First-principles data

| formula | symmetry | method | result |
|---|---|---|---|
| LaLuAg$_2$Cu$_2$Zn$_6$ | Imm2 | r2SCAN | density ρ 8.428 g cm⁻³; mean nearest-neighbour distance 2.643 angstrom; a 5.225 angstrom; unit-cell parameter b 8.611 angstrom; c 9.188 angstrom; average distance from La to its 18 nearest neighbors 3.302 angstrom |
| CaLaSe$_2$ | P4/mmm | r2SCAN | density ρ 5.091 g cm⁻³; mean nearest-neighbour distance 3.014 angstrom; a 4.262 angstrom; c 6.050 angstrom; average La-site bond length (6 nearest neighbors) 3.018 angstrom |
| PoTeSe$_4$ | P2/m | r2SCAN+D3(BJ) | density ρ 6.329 g cm⁻³; mean nearest-neighbour distance 2.830 angstrom; a 6.913 angstrom; unit-cell parameter b 3.999 angstrom; c 12.59 angstrom; angle β between the conventional lattice vectors a and c 100.3 ° |
| TiRuPdPt | Pmmm | r2SCAN | density ρ 12.90 g cm⁻³; mean nearest-neighbour distance 2.698 angstrom; a 3.797 angstrom; unit-cell parameter b 3.834 angstrom; c 3.982 angstrom; average Pd-site bond length (12 nearest neighbors) 2.738 angstrom |